## amorphous InGaZnO4, Ga atom (bonded to 4 O; 3.35 Å from the defect) at an O vacancy holding one H (charge -1; as H on metal; the missing O was bonded to 1 Ga and 3 Zn; nearest metals Zn at 1.8 Å, Zn at 1.9 Å, Zn at 2.0 Å, Ga at 3.0 Å and In at 3.3 Å)
LAK on r2SCAN geometries results
remark: such values missed their lab check; a learned potential made the glass; it may ionize in a larger cell; metals trap two of the electrons, and in HSE06 such forms are almost never as stable as charge +1
gallium-71 quadrupolar coupling C_Q: -9.6 MHz